crystal & symmetry & lab value & theory & result \\
\hline
D022 TaPd$_{3}$ (111) & #139 & - & r2SCAN & E$_{vac}$ − E$_{F}$ 4.53 eV \\
filled skutterudite Ru4CeP12 & - & band gap = 0.09 eV (filled skutterudite, resistivity) & r²SCAN+DMFT at 600 K with a fixed double counting and no 4f levels on trivalent Ce, paramagnetic & band gap of the paramagnetic state from DMFT 0.0 eV; equal-time local moment from DMFT 1.35 μ_B; DMFT quasiparticle mass enhancement m*/m$_{b}$ 1.02 \\
tetragonal Hg1 Li1 Rb1 S2 & #119 & - & r2SCAN & formation energy -1.02 eV per atom \\
hexagonal Fe3 Ru1 & #187 & - & r2SCAN & maximum magnetic moment on an individual atom 3.06 μ_B; μ_0M_s 0.00 T; abs(P(E$_{F}$)) 0.00 %; energy gain of the FM state over the most stable alternative spin configuration -61 meV per magnetic atom \\